When Al-site Re in AlSb is calculated with HSE06 hybrid DFT, the shortest Re–Sb bond length, q = -1 is 2.58 Å and the Re displacement from the ideal lattice site, charge state -1 is 0.13 Å.